Calculated properties

Calculations on Zr2HfC (space group P63/mmc) with PET-OMat-S (machine-learned potential) yield a Hill shear modulus of 59.02 GPa, a Young's modulus E in the Hill approximation of 150.6 GPa, an elastic stiffness c11 of 227.0 GPa, an elastic stiffness c12 of 77.47 GPa, an elastic stiffness c13 of 57.17 GPa and an elastic stiffness c33 of 181.5 GPa.

With BLYP, we obtain for c-BN (+1% biaxial strain in the (001) plane) a CBM effective mass of 0.41 mₑ.